[r2SCAN on r2SCAN+rVV10 geometries] non-crystalline SiO₂ carrying 4.1 OH per nm² of surface, intact adsorbed AlHMe2, at a coverage of 0.69/nm² (remark: one small patch, and a learned potential made the glass; the surface is metastable, as it has a lower form; at best metastable, as a reacted form is lower): shift of the vacuum level by the adsorbate (relative to the adsorbate-free surface) = 0.47 eV
[HSE06 on r2SCAN geometries] a-InGaZnO₄ (cooling rate 3 K/ps), O atom (bonded to 3 In and 1 Ga; 3.90 Å from the defect) at an O vacancy holding one H (charge +1; as H on metal; the missing O was bonded to 3 In; nearest metals In at 1.9 Å, In at 2.2 Å, In at 2.3 Å, Ga at 2.9 Å and Ga at 3.5 Å) (remark: such values missed their lab check; a learned potential made the glass): quadrupole coupling C_Q of ¹⁷O = 2.29 MHz